First-principles data

- cubic AlB3N4 [No. 215]: PET-OMat-S (machine-learned potential) energy relative to the composition-weighted average of BN and AlN in their F-43m forms 306.4 meV atom⁻¹